NEt3 adsorbed on diamond(100)-(2×1), with one H on each dimer atom, molecular adsorbate, areal density 0.99 nm⁻² by RPBE-D3//r2SCAN+rVV10 (remark: not checked against measurements) → Ead (negative values indicate attraction to the surface) -0.45 eV
MoF6 adsorbed on bare monoclinic WO3(001), coverage 0.92 per nm², intact by r2SCAN+rVV10 (remark: not checked against measurements) → Ead (negative values indicate attraction to the surface) -0.70 eV
adsorbed HCl on a bare β-Si3N4 (0001) surface, molecular adsorbate, areal density 0.67 nm⁻² by rev-vdW-DF2//r2SCAN+rVV10 (remark: not checked against measurements; the surface is metastable, as it has a lower form; at best metastable, as a reacted form is lower in r2SCAN+rVV10) → Ead (negative values indicate attraction to the surface) -0.67 eV
α-cristobalite SiO2(101) (4.9 single silanols per nm²) with adsorbed SH, molecular adsorbate, areal density 0.61 nm⁻² by r2SCAN+rVV10 (remark: this method missed its lab check) → Ead (negative values indicate attraction to the surface) -0.41 eV
PF3 adsorbed on Rh(111) precovered with 5.1 P per nm², 1.57 nm² cell by RPBE//rev-vdW-DF2 (remark: the same calculation in rev-vdW-DF2 missed its lab check on clean surfaces; the surface itself rearranges) → adsorption energy, with more negative values meaning stronger binding -0.64 eV
SiMe3Cl adsorbed on bare Si(100), with buckled dimers (p(2×2)), molecular adsorbate, areal density 0.85 nm⁻² by RPA@PBEsol//r2SCAN+rVV10 (remark: not checked against measurements; at best metastable, as a reacted form is lower in r2SCAN+rVV10) → Ead (negative values indicate attraction to the surface) -0.49 eV
Si(OEt)4 adsorbed on hydroxylated bixbyite Y2O3(111), with 3.1 bridging OH per nm², molecular adsorbate, areal density 0.52 nm⁻² by ωB97M-V//r2SCAN+rVV10 (remark: not checked against measurements) → Ead (negative values indicate attraction to the surface) -2.72 eV
EtCOOH adsorbed on hydroxylated monoclinic ZrO2(-111), with 4.5 bridging OH per nm², coverage 0.75 per nm², intact by HSE06-D3//r2SCAN+rVV10 (remark: not checked against measurements; at best metastable, as a reacted form is lower in r2SCAN+rVV10; a bond of the surface opens) → Ead (negative values indicate attraction to the surface) -1.60 eV
HCN adsorbate on a hydroxylated α-Al2O3(0001) surface with a bridging OH coverage of 15.3 per nm², molecular adsorbate, areal density 0.73 nm⁻² by r2SCAN+rVV10 (remark: not checked against measurements) → Ead (negative values indicate attraction to the surface) -0.42 eV
acetic acid adsorbed on bare β-Ga2O3(010), molecular adsorbate, areal density 0.73 nm⁻² by HSE06-D3//r2SCAN+rVV10 (remark: the surface is metastable, as it has a lower form; at best metastable, as a reacted form is lower in r2SCAN+rVV10; a bond of the surface opens) → Ead (negative values indicate attraction to the surface) -2.14 eV
HNMe2 adsorbed on bare monoclinic HfO2(-111), molecular adsorbate, areal density 0.76 nm⁻² by ωB97M-V//r2SCAN+rVV10 → Ead (negative values indicate attraction to the surface) -1.74 eV
TiCl4 adsorbed on Ge(100)-(2×1), with one H on each dimer atom, coverage 0.78 per nm², intact by RPBE-D3//r2SCAN+rVV10 (remark: not checked against measurements) → Ead (negative values indicate attraction to the surface) -0.48 eV
HfI4 adsorbed on W(110)-(2×1)-O with 0.5 ML O in threefold hollows, molecular adsorbate, areal density 0.88 nm⁻² by vdW-DF2 (remark: not checked against measurements) → Ead (negative values indicate attraction to the surface) -1.67 eV
H2 on CO/Mo(110) at a precoverage of 12.5 CO/nm², supercell area of 1.12 nm² by r2SCAN+rVV10//rev-vdW-DF2 (remark: the same calculation in rev-vdW-DF2 missed its lab check on clean surfaces) → adsorption energy, with more negative values meaning stronger binding -0.03 eV
SiF3I adspecies on the Si termination of NiSi2(111) by r2SCAN+rVV10//rev-vdW-DF2 (remark: the same calculation in rev-vdW-DF2 missed its lab check) → adsorption energy, with more negative values meaning stronger binding -0.37 eV, E_f (vs. HF(g), SiH4(g), HI(g), H2(g)) -5.10 eV
SiCl4 adsorbed on bare rutile GeO2(110), coverage 0.93 per nm², intact by rev-vdW-DF2//r2SCAN+rVV10 (remark: not checked against measurements; depends on the slab's thickness; at best metastable, as a reacted form is lower in r2SCAN+rVV10) → Ead (negative values indicate attraction to the surface) -0.58 eV
B2H6 adsorbed on hydroxylated anatase TiO2(001), with 4.7 terminal OH per nm², coverage 0.78 per nm², intact by r2SCAN+rVV10 in VASP (remark: not checked against measurements; the real surface's reconstruction is left out) → Ead (negative values indicate attraction to the surface) -0.31 eV
EtSH adsorbed on a free monolayer of WS2, molecular adsorbate, areal density 0.72 nm⁻² by rev-vdW-DF2//r2SCAN+rVV10 (remark: not checked against measurements) → Ead (negative values indicate attraction to the surface) -0.33 eV
Hacac adsorbed on Al-terminated θ-CuAl2(001), Hacac: acetylacetone (enol) by rev-vdW-DF2 (remark: this method missed its lab check) → adsorption energy, with more negative values meaning stronger binding -2.00 eV, reaction energy to form it from the gases CH4, H2O and H2 3.29 eV
MoBr3 adsorbed on Mo/Si-terminated tetragonal MoSi2(110) by optB88-vdW//rev-vdW-DF2 (remark: the same calculation in rev-vdW-DF2 missed its lab check) → adsorption energy, with more negative values meaning stronger binding -5.08 eV, formation energy E_f with respect to solid molybdenum and gaseous HBr and H2 -4.50 eV
(2,4-dimethylpentadienyl)(ethylcyclopentadienyl)ruthenium adsorbed on bare Co(0001), molecular adsorbate, areal density 0.68 nm⁻² by rev-vdW-DF2 (remark: the same calculation in r2SCAN+rVV10 missed its lab check; partly dissociated, with a bond stretched by over 18%; at best metastable, as a reacted form is lower in r2SCAN+rVV10) → Ead (negative values indicate attraction to the surface) -1.74 eV
IrCp(CO)2 adsorbed on Ir(111) by rev-vdW-DF2 (remark: this method missed its lab check) → adsorption energy, with more negative values meaning stronger binding -3.55 eV, reaction energy to form it from solid iridium and gaseous CH4, H2O and H2 6.78 eV
AlH(N(CH3)2)2 adsorbed on Al-terminated RuAl(100) by r2SCAN+rVV10//rev-vdW-DF2 (remark: the same calculation in rev-vdW-DF2 missed its lab check) → adsorption energy, with more negative values meaning stronger binding -3.60 eV, reaction energy to form it from solid aluminum and gaseous CH4, NH3 and H2 0.62 eV
SiH4 on Ni/Si-terminated NiSi(111) by r2SCAN+rVV10//rev-vdW-DF2 (remark: the same calculation in rev-vdW-DF2 missed its lab check) → adsorption energy, with more negative values meaning stronger binding -0.28 eV
CH3CH2I adsorbed on Ru(0001) by r2SCAN+rVV10//rev-vdW-DF2 (remark: the same calculation in rev-vdW-DF2 missed its lab check) → adsorption energy, with more negative values meaning stronger binding -1.64 eV, reaction energy to form it from the gases CH4, HI and H2 -0.26 eV
atomic Cl adsorbed on Pt(111), with a quarter layer of O in fcc hollows (2×2), coverage of 0.94 nm⁻² by rev-vdW-DF2 (remark: not checked against measurements) → Ead (negative values indicate attraction to the surface) -2.58 eV, adsorption energy referenced to half a gas-phase Cl2 molecule -1.16 eV
adsorbed SiH3Cl on the silicon-terminated (111) surface of CoSi2 already bearing 5.4 SiCl per square nanometer, supercell area of 1.12 nm² by r2SCAN+rVV10//rev-vdW-DF2 (remark: the same calculation in rev-vdW-DF2 missed its lab check on clean surfaces) → adsorption energy, with more negative values meaning stronger binding -0.40 eV, ΔE_ads relative to the clean surface (positive = weaker adsorption) -0.11 eV